[LDA] tetragonal Sn₃Ge₂C in I-4m2 (remark: doubtful: it includes the strain energy of another functional's geometry): formation enthalpy = 0.48 eV atom⁻¹
[r2SCAN+SOC] Ti4CuZn in P4/mmm: DOS within ~0.2 eV of E_F = 0.745 states/eV per atom
[r²SCAN] tetragonal NiMgGe in P4/nmm, on the lattice of NiAlGe: DOS within ~0.2 eV of E_F = 0.468 states/eV per atom, orientationally averaged unscreened plasma frequency = 6.079 eV, ħω_p,ab = 6.610 eV, ω_p ∥ c = 4.843 eV, ρ × λ (directional average) = 8.938 10⁻¹⁶ Ω m², in-plane ρλ product = 7.614 10⁻¹⁶ Ω m²
[GGA-PBEsol] tetragonal IrPt₄ in I4/m, -1% uniaxial strain along [110]: lowest optical phonon frequency at Γ (imaginary shown as negative) = 105.5 cm-1